Simulation summary

When a neutral V$_{\mathrm{In}}$ center (next to 5 In) in BaZnIn$_{6}$ (space group P4/mmm) (32-atom supercell) is calculated with HSE12s, the density of states within about 0.4 eV of the Fermi level is 0.277 states/eV per atom.

We ran r2SCAN+SOC on Ge substituting for Ga (site 1 of 3) in Ca3Ga5 (space group P21/m) (1 in 20) and found that its density of states within about 0.4 eV of the Fermi level is 0.264 states/eV per atom.

We ran optB86b-vdW on V3Cu2 (space group I4/mmm) and found that its density of states within about 0.2 eV of the Fermi level is 0.753 states/eV per atom.

We ran MGGAC on the (111) face of Cs2UBr6 (space group #225) (12.7 Å film) and found that its electron affinity is 4.3 eV.

When MnSi$_{2}$ (manganese disilicide) (space group I4/mmm) is calculated with SevenNet-0 (machine-learned potential) (remark: without LO-TO splitting), the highest zone-center phonon frequency is 445 cm-1.

We ran DFT (r2SCAN) on NdNiSb$_{2}$ (space group P4/nmm) and found that its volume is 24 Å³/atom.

We ran DFT (r2SCAN) on a Bi$_{\mathrm{Si}}$ center (next to 4 Mo, 1 Si and 4 Ti) in Ti$_{2}$Mo$_{3}$Si$_{4}$ (space group P2$_{1}$/c) (on 1 of 16 sublattice sites) and found that its substitution energy is 3.4 eV.

We ran hybrid DFT (HSE06) on a neutral V$_{\mathrm{Zr}}$ center (site 2 of 2) in Zr$_{2}$TiGeO$_{8}$ (space group Cmm2) (24-atom supercell) and found that its mean outward shift of the defect site's first shell of neighbours is 0.184 Å and its largest shift of a host atom is 0.626 Å.

When a Lu$_{\mathrm{Y}}$ center (next to 3 Bi, 2 Ga and 10 Y) in Y$_{10}$Ga$_{3}$Bi$_{3}$ (space group P-62m) (on 1 of 20 sublattice sites) is calculated with hybrid DFT (HSE06), the substitution energy is 0.2 eV.

We ran hybrid DFT (HSE06) on Pt$_{3}$Sb$_{2}$(110) (space group Ibam) (film thickness 11.1 Å) and found that its work function is 4.6 eV.

We ran r2SCAN+SOC on a neutral W vacancy in WPt6In (space group P4/mmm) (32-atom cell) and found that its density of states within about 0.4 eV of the Fermi level is 0.506 states/eV per atom.

We ran r2SCAN+rVV10 on a neutral O$_{\mathrm{i}}$ center in TlNiGaF$_{6}$ (space group P312) (27-atom supercell) and found that its net spin moment of the cell is 6 μB and its largest spin moment on one atom is 1.753 μB.

When Cl substituting for Te in Sn3AsTe2 (space group P-1) (1 in 12) is calculated with DFT-PBEsol, the density of states within about 0.4 eV of the Fermi level is 0.397 states/eV per atom.

We ran optB88-vdW on a neutral N$_{\mathrm{i}}$ center in TaW$_{2}$ (space group I4/mmm) (27-atom cell, W-rich growth conditions) (remark: doubtful: it includes the strain energy of another functional's geometry) and found that its formation energy is -0.9 eV.

We ran r2SCAN+SOC on Lu$_{3}$ScC$_{3}$ (space group Cc) and found that its mean electron effective mass is 0.23 m_e.

When a neutral Ba vacancy in BaSrBiF2 (space group I4mm) (25-atom cell, from the pure elements) is calculated with DFT (r2SCAN) (remark: doubtful: it includes the strain energy of another functional's geometry), the formation energy is 4.1 eV.

We ran rVV10+U on NdIrSi$_{3}$ (space group I4mm) and found that its net magnetic moment is 0.6 μB/atom.

When MnPt$_{6}$Ni$_{5}$(001) (space group P2/m) (film thickness 19.4 Å) is calculated with hybrid DFT (HSE06), the density of states within about 0.2 eV of the Fermi level is 0.288 states/eV per atom, the spin polarisation near the Fermi level is -13.64 % and the largest spin moment on one atom is 4.184 μB.

When a Ru$_{\mathrm{Sb}}$ center (3-fold site) in Sb$_{2}$AsS$_{2}$ (space group C2/m) (on 1 of 12 sublattice sites) is calculated with DFT (LDA) (remark: doubtful: it includes the strain energy of another functional's geometry), the substitution energy is 1.6 eV.

We ran hybrid DFT (HSE06) on a neutral V$_{\mathrm{O}}$ center (site 1 of 3) in layered perovskite K$_{2}$SrTa$_{2}$O$_{7}$ (24-atom supercell) (remark: doubtful) and found that its net spin moment of the cell is 0.500 μB and its largest spin moment on one atom is 0.014 μB.

When the (100) surface of HfRuSi (space group Pnma) (15.9 Å film) is calculated with DFT-PBEsol, the work function is 4.8 eV.

When an Ag$_{\mathrm{Sn}}$ center in Pb$_{2}$SnSSe$_{2}$ (space group P-3m1) (on 1 of 4 sublattice sites) is calculated with rSCAN, the calculated gap between filled and empty levels is 0.000 eV.

We ran DFT-PBEsol on the (010) surface of CdZn3S2Se2 (space group Cm) (4.0 Å film) and found that its ionization energy is 5.9 eV.

When a neutral V$_{\mathrm{Pb}}$ center (site 2 of 4) in Pb$_{8}$S$_{4}$Se$_{3}$Te (space group P-1) (32-atom supercell, elemental reference states) is calculated with DFT (LDA) (remark: doubtful: it includes the strain energy of another functional's geometry), the formation energy is 2.6 eV.